LiUS2 [R-3m] / r2SCAN / nearest neighbours (Li–S) 2.73 Å / nearest neighbours (U–S) 2.79 Å
Ba₂Ag₃US₆ [C2/m] / r2SCAN+rVV10 / nearest neighbours (Ag–S) 2.50 Å / nearest neighbours (U–S) 2.57 Å / nearest neighbours (Ba–S) 3.07 Å
La₄YSc₃Se₈ [R3̄m] / r2SCAN / nearest neighbours (Sc–Se) 2.77 Å / nearest neighbours (Y–Se) 2.84 Å / nearest neighbours (La–Se) 3.00 Å
Ca₂TeO₅ [P2₁/c] / r2SCAN / nearest neighbours (Te–O) 1.88 Å / nearest neighbours (Ca–O) 2.28 Å
Na₂Ag₃Br₈ [C2/m] / r2SCAN+rVV10 / nearest neighbours (Ag–Br) 2.55 Å / nearest neighbours (Na–Br) 2.94 Å
CsK₂Mg₃H₉ [R3̄m] / r2SCAN / nearest neighbours (Mg–H) 1.96 Å / nearest neighbours (Cs–H) 2.98 Å / nearest neighbours (K–H) 3.00 Å
LiIn2GaF6 [Fm-3m] / r2SCAN / nearest neighbours (Ga–F) 1.92 Å / nearest neighbours (Li–F) 2.18 Å / nearest neighbours (In–F) 2.90 Å
Ni8Ge2B3 [Pmmn] / r2SCAN / nearest neighbours (B–B) 1.81 Å / nearest neighbours (Ni–B) 2.03 Å / nearest neighbours (Ni–Ge) 2.34 Å
Mn₄CrTe₈ [C2/m] / r2SCAN+rVV10 / nearest neighbours (Mn–Te) 2.71 Å / nearest neighbours (Cr–Te) 2.75 Å
GeHTe [P1̄] / r2SCAN+rVV10 / nearest neighbours (H–H) 0.75 Å / nearest neighbours (Ge–Te) 2.71 Å
SrCu₄Al₈ [I4/mmm] / r2SCAN / nearest neighbours (Cu–Al) 2.57 Å / nearest neighbours (Cu–Cu) 2.57 Å / nearest neighbours (Al–Al) 2.66 Å / nearest neighbours (Sr–Al) 3.10 Å
CsNaSeF₆ [P312] / r2SCAN / nearest neighbours (Se–F) 1.95 Å / nearest neighbours (Na–F) 2.30 Å / nearest neighbours (Cs–F) 3.00 Å
C₁₀H₈N₂S₂ [C222₁] / r2SCAN+rVV10 / nearest neighbours (C–H) 1.08 Å / nearest neighbours (C–N) 1.34 Å / nearest neighbours (C–C) 1.39 Å / nearest neighbours (C–S) 1.77 Å
SeI2Br6 [C2/c] / r2SCAN+rVV10 / nearest neighbours (Se–Br) 2.36 Å / nearest neighbours (I–Br) 2.66 Å
Ti₅NbAl₄ [P4/mmm] / r2SCAN / nearest neighbours (Ti–Al) 2.77 Å / nearest neighbours (Ti–Nb) 2.80 Å
BaSeF₆ [R3̄m] / r2SCAN / nearest neighbours (Se–F) 1.93 Å / nearest neighbours (Ba–F) 2.98 Å
C₁₂H₈CoN₄O₂ [P2₁/c] / r2SCAN+rVV10 / nearest neighbours (C–H) 1.08 Å / nearest neighbours (C–O) 1.28 Å / nearest neighbours (C–N) 1.32 Å / nearest neighbours (C–C) 1.38 Å / nearest neighbours (Co–O) 2.05 Å
ScZrMn17 [P1] / r2SCAN / nearest neighbours (Mn–Mn) 2.46 Å / nearest neighbours (Zr–Mn) 3.01 Å / nearest neighbours (Sc–Mn) 3.02 Å
Tl₂AgSrCl₅ [Cmc2₁] / r2SCAN+rVV10 / nearest neighbours (Ag–Cl) 2.52 Å / nearest neighbours (Sr–Cl) 2.87 Å / nearest neighbours (Tl–Cl) 3.11 Å
Y₂MgPt₂ [P4/mbm] / r2SCAN / nearest neighbours (Y–Pt) 2.86 Å / nearest neighbours (Mg–Pt) 2.95 Å
LaCeH₂Te₂ [P6̄m2] / r2SCAN / nearest neighbours (Ce–H) 2.44 Å / nearest neighbours (La–H) 2.44 Å / nearest neighbours (Ce–Te) 3.27 Å
Sr3Ni2Ga3 [C2/m] / r2SCAN / nearest neighbours (Ni–Ga) 2.35 Å / nearest neighbours (Sr–Ni) 2.88 Å / nearest neighbours (Sr–Ga) 3.35 Å
La₂Cd₂SbPO₂ [P4mm] / r2SCAN / nearest neighbours (La–O) 2.41 Å / nearest neighbours (Cd–P) 2.70 Å / nearest neighbours (Cd–Sb) 2.89 Å
Rb3Ge2Br5Cl2 [I4/mmm] / r2SCAN+rVV10 / nearest neighbours (Ge–Cl) 2.55 Å / nearest neighbours (Ge–Br) 2.72 Å / nearest neighbours (Rb–Cl) 3.20 Å / nearest neighbours (Rb–Br) 3.52 Å